Computed values

Calculations on a random distribution of Mg on the Al sublattice of IrAl [Pm-3m, cubic] (6.1 per 100 lattice sites, or 12% of the Al sites) with LDA on PBEsol geometries yield an electronic density of states at the Fermi energy, N(E_F) of 0.13 states/(eV atom).
With r²SCAN, we obtain for a Zn atom (bonded to 4 O; to 5 O without the defect; 3.91 Å from the defect) at two interstitial H from a split H2 (charge 0; as one H on metal and a hydroxyl; the metals nearest to either H are Zn at 1.7 Å, Zn at 1.8 Å, Ga at 2.3 Å, Zn at 2.5 Å and In at 2.7 Å) in a-InGaZnO (In:Ga:Zn = 1:3:6) (remark: such values missed their lab check; a learned potential made the glass) a ⁶⁷Zn quadrupolar coupling constant C_Q of 47.6 MHz and a η_Q of 0.08.
Calculations on the removal of one surface atom as CO(g) on diamond(100)-(2×1), with one H on each dimer atom, after adsorbing 1.0 O per nm² (1.01 nm² cell) with rev-vdW-DF2//r²SCAN+rVV10 (remark: not checked against measurements; a rebuilt layer, which a real surface needn't reach; an upper bound) yield an E_rem, lowest value among the sites found, any ligands sourced from the surface of 4.39 eV.
Calculations on the reaction Ge2H6(g) + Cl* → GeH3* + GeH3Cl(g) (exchange with a surface group; the two bonds swap partners) at a surface Sn atom next to Ge on Cl-covered Ge(001)-2×1 (2.56 nm² cell) with HSE06-D3(BJ)//r²SCAN+rVV10 (remark: not checked against measurements; other bonds change too) yield a barrier height referenced to the adsorbed state of 1.71 eV, an E_TS − E(separated reactants) of 1.29 eV, an E_b,rev referenced to the adsorbed products of 1.92 eV and an overall kinetic barrier for reaction and desorption (largest cumulative climb between any state and a later one) of 1.71 eV.
With HSE06 (partly with r²SCAN force constants) + T-matrix and Boltzmann transport, we obtain for Rh on the C site (Rh_{C}) in 4H-SiC (4H polytype, quasi-cubic (k) C site, charge -1, Rh relaxed off the site, no free-carrier scattering, 1e20 defects/cm³, averaged over directions) (remark: the same calculation in r2SCAN missed its lab check on dopants that give free carriers; from a small supercell, whose images affect the defect strongly) a κ_L (300 K, defect mass perturbation only) of 175 W m-1 K-1.
Calculations on polar orthorhombic (Pca21) HfO2 with Ce on 12.5% of the cation sites (clamped to the polar phase's (111) plane at -2% biaxial strain, in its own lowest orientation, one quasi-random Hf28Ce4O64 cell) with r²SCAN+rVV10 yield an average Bader charge per Ce atom of 2.41 e, an average Bader charge per Hf atom of 2.73 e and an average Bader charge per O atom of -1.34 e.
Calculations on the aqueous-phase reaction between H2O2 and Zr(OH)(OSiH3)3 forming Zr(OH)(OOH)(OSiH3)2 and SiH3(OH) (undissociated molecules at 1 mol/L in pure water, no explicit solvent) with LC-ωPBE-D3(BJ)/SMD//B3LYP-D4 (remark: checked against only a few measurements) yield a change in Gibbs energy on reaction at 25 °C of 18.9 kJ/mol.
With r²SCAN+rVV10, we obtain for the reaction Sc(HCOO)2* + F* + HCOOH(g) → Sc(HCOO)3* + HF(g) at a top Sc atom (originally bonded to 6 F) on ScF3(100) at its sixfold site (1.62 nm² cell) (remark: not checked against measurements; a state may be metastable) a ΔE_uptake of the ligand of 0.09 eV.
Calculations on the third transition state in the aqueous cleavage of the Si-H bond of SiF3-H by F⁻ with NH4⁺ (3 further explicit waters, etchant at 1 mol/L, its parts already together, associative path; at this point: Si-H breaks and 3 H transfers) with ωB97M-V/SMD//B3LYP-D4 yield a WBI of the Si–H bond to the leaving group of 0.40, an IAO atomic charge at the Si centre of 1.89 e and an intrinsic atomic orbital (IAO) charge of the departing hydrogen of -0.27 e.
Calculations on Hf on La's site next to Sr on La's site in hexagonal La2O3 [P-3m1] (in its lowest form at each charge) with HSE06 (remark: the supercell may bias an open shell's anisotropy; unreliable, as a carrier is only weakly bound; not checked against measurements) yield a gradient of formation energy against tensile biaxial strain, (001) plane, charge -1, p-type limit (E_F at VBM) of 43 meV/%, a lowest slope of formation energy vs. tensile strain among defect orientations, uniaxial stress along [100], charge -1, Fermi level at the valence band maximum of 6 meV/% and a max ∂E_form/∂ε for [100] uniaxial stress, tension positive, maximum taken over orientations, charge state q = -1, ε_F = VBM of 9 meV/%.
Calculations on the dissociation step Co(CH2CHCH2)(CO)3(a) → Co(CH2CHCH2)(CO)2(a) + CO(a) on the Si-terminated CoSi2(111) slab with extra Si preadsorbed at an areal density of 16.1 nm⁻² (1.49 nm² cell) with r²SCAN+rVV10//rev-vdW-DF2 (remark: the same calculation in rev-vdW-DF2 missed its lab check on clean surfaces' barriers; the barrier may be too high, as the path starts above the reactants' lowest state; only an estimate, as no saddle converged) yield an E_a from the adsorbed reactant of 1.01 eV and an E_TS relative to the gas-phase reactant of -0.20 eV.
With r²SCAN+rVV10, we obtain for hydroxylated rutile SnO2(110) bearing 4.7 terminal and 4.7 bridging OH nm⁻², in which Br has replaced 4.7 OH nm⁻² (1.29 nm² cell) (remark: from a provisional projection; sensitive to the slab's thickness) an average Sn-O back-bond ICOHP before surface modification (bonds that stay intact, surface Sn that receives 1 added Br) of -4.54 eV and a final-state average ICOHP of the unbroken back bonds to O of surface Sn atoms having 1 added Br neighbors of -4.45 eV.
With r²SCAN, we obtain for an O atom (bonded to 4 Ga; 3.73 Å from the defect) at interstitial H (charge -1; as H on metal; nearest metals Ga at 1.7 Å, Zn at 1.7 Å, Ga at 3.0 Å, Ga at 3.1 Å and Ga at 3.2 Å) in non-crystalline Ga-Zn oxide of metal composition Ga:Zn = 5:1 (remark: such values missed their lab check; a learned potential made the glass; usually not the lowest form at this charge; includes a lasting rearrangement of the glass) a ¹⁷O quadrupole coupling constant (C_Q) of -2.12 MHz and a η_Q of 0.86.
Calculations on an added Mg atom in a-Y2O3 (mean over cells' lowest sites) with PBEsol on r²SCAN geometries (remark: not checked against measurements; a learned potential made the glass; charge or spin leaves the guest in some cells; a charge between them is left out, as it didn't stay on the guest) yield a (2+/0) CTL above the VBM of 3.27 eV.
Calculations on the N–B complex (N_{B}–B_{N}) in h-BN [P6_3/mmc, hexagonal] (at the measured lattice, charge +1, spin 1/2, about Cs symmetry, nucleus: B with 3 N at 1.37 to 1.45 Å, 1.45 Å from the atom with the most spin) with PBEsol on HSE06 geometries yield an isotropic ¹¹B hyperfine coupling constant of -6.38 MHz, a ¹¹B anisotropic hyperfine constant b (A∥ = a + 2b) of -1.32 MHz, a boron-11 quadrupole coupling constant (QCC) of 3.40 MHz and a net spin within the atom's Voronoi cell of 0.016 electrons.
Calculations on SiMe3(NMe2) adsorbed on hydroxylated tetragonal SrTiO3(001), SrO-ended, with 3.3 OH that bridge two Sr and 3.3 lattice OH per nm² (coverage 0.83 per nm², intact) with ωB97M-V//r²SCAN+rVV10 (remark: not checked against measurements; the real surface's reconstruction is left out; the surface is metastable, as it has a lower form; a bond of the surface opens) yield an E_slab+ads − E_slab − E_ads,free of -0.95 eV.